Q: What does DFT (r2SCAN) give for tetragonal Sr2Ta3O9 (space group P4/mbm)?
A: The formation energy per atom is -3.24 eV/atom.

Q: What does r2SCAN+rVV10 give for orthorhombic IrAsTe (space group Pca21)?
A: The formation energy per atom is -0.51 eV/atom.

Task: estimate the DFT (r2SCAN) result for tetragonal RuV2O6 (space group P42/mnm).
Answer: formation energy per atom -2.15 eV/atom

Task: estimate the r2SCAN+rVV10 result for CsTlY2Te4 (space group R-3m).
Answer: formation energy per atom -1.46 eV/atom